DFT results

formula; symmetry; system; method; remark; principal ¹⁷O hyperfine value (smallest in size) [MHz]; principal ¹⁷O hyperfine value (middle in size) [MHz]; principal ¹⁷O hyperfine value (largest in size) [MHz]; core-polarization part of the isotropic ¹⁷O hyperfine coupling [MHz]
cubic yttrium sesquioxide; Ia-3, #206; defect pair of the O self-interstitial and the O self-interstitial, charge -1, spin 1/2, about C1 symmetry, nucleus: O with 4 Y at 2.22 to 2.29 Å, 2.78 Å from the atom with the most spin; HSE; this charge is never the stable one; -0.28; -0.31; -14.9; 3.93
β-Ga2O3; C2/m; N on O's site next to interstitial Li, charge +1, spin 1/2, on the O site with 3 Ga at a mean 1.87 Å, about C1 symmetry, nucleus: O with 3 Ga at 1.81 to 1.94 Å, 2.94 Å from the atom with the most spin; HSE; -; -0.54; -0.55; -13.2; 3.33